Simulation summary

HSE06 gives migration of the Ar interstitial in rutile SnO₂ (path: the lowest for long-range travel along one line, charge 0) (remark: not checked against measurements) a lowest principal value of the elastic dipole difference, saddle point minus orientation-averaged ground state (positive = expansive) of -0.3 eV, an intermediate principal value of the saddle-point elastic dipole tensor relative to the orientation-averaged ground state (positive = expansive) of 1.1 eV and a largest principal value of the saddle-point elastic dipole tensor relative to the orientationally averaged ground-state dipole tensor (positive for lattice expansion) of 3.7 eV.
LDA gives a perovskite superlattice with BaTiO₃ and BaSnO₃ layered parallel to the (111) plane (1 and 1 cation planes in turn, stress-free, space group Fm-3m, pseudocubic axes a ≤ b ≤ c) (remark: the same calculation in PBEsol on the r2SCAN+rVV10 structure missed its lab check) an optical dielectric constant ε_opt (E ∥ a) of 5.29, an ε_∞ (E ∥ b) of 5.29 and a c-axis electronic dielectric constant of 5.29.
HSE06 predicts that a Mn interstitial in α-Ge (at the measured lattice, charge +1, spin 2, about C3v symmetry, nucleus: Ge with 4 Ge at 2.45 to 2.53 Å and 1 Mn at 2.46 Å, 2.46 Å from the atom with the most spin) (remark: the isotropic part lacks core polarization) has a ⁷³Ge isotropic HF parameter a of 8.96 MHz and an anisotropic ⁷³Ge hyperfine coupling constant b (A∥ = a + 2b) of 0.90 MHz.
PBEsol on r2SCAN geometries predicts that Cd diffusing by the vacancy mechanism in cubic Ag (Fm3̄m) (substituting for Ag, as a complex with a vacant Ag site) (remark: not checked against measurements) has an E_m (3D) of 0.71 eV, a maximum saddle-point energy of the dopant-moving jumps, with the lowest dopant–vacancy pair as zero of 0.54 eV and a solute–vacancy binding enthalpy at 0 K (positive when the pair is bound) of 0.01 eV.
r²SCAN predicts that Ga on As's site next to S on As's site in zinc-blende GaAs (F-43m) (in its lowest form at each charge) has a V_rel (q = 0) of 1.3 Å³, a biaxial strain coefficient of the defect formation energy ((001) plane, tensile positive), lowest value over all orientations, charge state 0 of -21 meV/%, a largest (most positive or least negative) strain derivative of the formation energy among defect orientations, (001) biaxial tension, q = 0 of 5 meV/%, a rate of change of the formation energy with uniaxial-stress tensile strain along [110], q = 0, lowest value over orientations of -28 meV/% and a strain sensitivity of the defect formation energy under [110] uniaxial tensile stress, signed maximum over orientations (q = 0) of 22 meV/%.
rev-vdW-DF2 predicts that ScCp3 adsorbed on Sc/Si-terminated ScSi(010) (axes c < a < b) (remark: an adsorbate's ring lies on the surface, and has nearly left its metal) has a d_min(Sc_ads-Sc_surf) of 3.51 Å and an internal Sc-H bond length of the adsorbate of 2.12 Å.
r²SCAN predicts that Li-doped monoclinic Hf₀.₅Zr₀.₅O₂ (P21/c) with Li on 6.25% of cation sites and charge-compensating vacancies on 4.69% of O sites (cell and ions relaxed to zero stress, single Hf₁₅Zr₁₅Li₂O₆₁ SQS cell) (remark: not checked against measurements) has a calculated energy band gap (counting any defect levels) of 4.24 eV.
r²SCAN predicts that migration of the Br interstitial in cubic Pt (Fm3̄m) (Br adjacent to 8 Pt at the highest saddle of the three-dimensional diffusion path, with host Pt shifted out of lattice positions) (remark: run without spin, though r2SCAN would give the crystal moments) has a nearest Br–Pt separation of 2.25 Å, a distance from Br to the nearest ideal Pt lattice site (vacant) of 1.45 Å and a Br jump distance of 1.09 Å.
PBE0-D3(BJ) on r2SCAN+rVV10 geometries gives the reaction Si-F + H2S → Si-SH + HF of one molecule with one Si-F bond in 7 at.% F-doped silica glass (SiOF) modeled as Si₃₆F₈O₆₈ (for a single 1.58 Å bond judged typical, the attacked silicon binding fluorine at 1.58 Å and three oxygen atoms at 1.60, 1.60 and 1.62 Å, the leaving fluorine binding 1 Si) (remark: not checked against measurements; the glass is a bond-switching model) a pre-reaction complex (PRC) formation energy from the free gas molecule and the empty glass host of -0.50 eV.
LAK on r2SCAN geometries predicts that a Ga atom (neighbours O at 1.80, 1.80 and 1.85 Å; nearest metal Ga at 3.18 Å; 1.88 Å from the defect) at an O vacancy with one H 3.7 Å away (charge 0; as H on metal; the missing O was bonded to 3 Ga; the metals nearest to the vacant site are Ga at 1.8 Å, Ga at 1.9 Å, In at 2.7 Å, Ga at 2.9 Å and Ga at 3.8 Å) in amorphous indium-gallium oxide (1:2 In:Ga) (remark: a learned potential made the glass; this form is never the stable one in HSE06) has an integrated s spin density within the atom's PAW sphere of 0.012 electrons, a p-electron spin moment of the atom within its PAW sphere of 0.019 electrons and an on-site d spin population (PAW sphere) of 0.009 electrons.
PBEsol gives B-Y co-doped wurtzite AlN with 8.33% B and 8.33% Y on the cation sites (zero pressure, single Al₄₀B₄Y₄N₄₈ SQS realization, uniform (no nucleation or domain walls) switching through the layered hexagonal structure) (remark: not checked against measurements) an energy barrier for polarization reversal of 236.2 meV per formula unit and a relative energy of the reversed state (initial state = 0, dopants not redistributed) of -10.2 meV per formula unit.
RPBE on rescaled rev-vdW-DF2 geometries predicts that outward migration of oxygen at the Co/Si-terminated (110) surface of CoSi₂ (subsurface (up to 2.15 Å deep) → surface, most stable site of each, for the weakest-bound O at 4.9 atoms/nm² (4/cell), others still adsorbed) (remark: not checked against measurements; a whole plane shifted sideways, so it may depend on the slab's size) has an overall energy barrier without zero-point correction of 0.56 eV.
r2SCAN+rVV10 gives EtSH adsorbed on α-cristobalite SiO2(101) with 4.9 OCH3 per nm² (undissociated, 0.61 molecules/nm²) (remark: distant slab atoms move, so it may depend on the cell's size; at best metastable, as a reacted form is lower in r2SCAN+rVV10) a closest-contact distance between adsorbate S and surface O atoms not bonded to each other of 3.11 Å.
LC-ωPBE-D3(BJ)/SMD//B3LYP-D4 predicts that HF-mediated Si–O bond scission in the SiO₂ model cluster SiF₃-OSiH₃ in water (2 additional explicit H₂O, etchant at 1 mol L⁻¹, associative reaction path) (remark: this method missed its lab check; the change with temperature is unreliable) has a log10 of the per-bond transition state theory rate in s⁻¹ at 80 °C in 1 M etchant of 3.9.
RPBE//rev-vdW-DF2 gives the dissociation of adsorbed Co(CH₂CHCH₂)(CO)₃ into adsorbed Co(CH₂CHCH₂)(CO)₂ and CO on the Co/Si-terminated CoSi(100) surface bearing 5.1 CH₃ per nm² (in-plane cell area 1.56 nm²) (remark: the reactant is unbound in this method, so this means little) an intrinsic activation energy of the surface step, from the adsorbed reactant of 0.47 eV.
DD-r2SCAN gives a complex of an In monovacancy and a Sn dopant on an In site in cubic In₂O₃ (6-fold O-coordinated In site (mean distance 2.18 Å) and 6-fold O-coordinated In site (mean distance 2.19 Å), total magnetic moment 1 μB for q = -1 and 0 μB for q = -2, metastable configuration for q = -2) (remark: one charge is never the lowest (negative U); the host also self-traps holes; such values missed their lab check) a vertical PL energy, valence band hole captured by the defect at q = -2 of 1.13 eV and a vertical valence-band-to-defect transition energy, initial charge -1 of 3.38 eV.